{"compound": "Cd2AsP3", "space_group": "Pc", "method": "mBJ", "calculated difference between the lowest direct gap and the fundamental band gap in mBJ [eV]": 0.29}
{"compound": "La3Au3Bi4 intermetallic", "space_group": "I-43d", "method": "mBJ", "calculated difference between the lowest direct gap and the fundamental band gap in mBJ [eV]": 0.00}
{"compound": "CaMg2Bi2 intermetallic", "space_group": "P-3m1", "method": "mBJ", "calculated difference between the lowest direct gap and the fundamental band gap in mBJ [eV]": 0.05}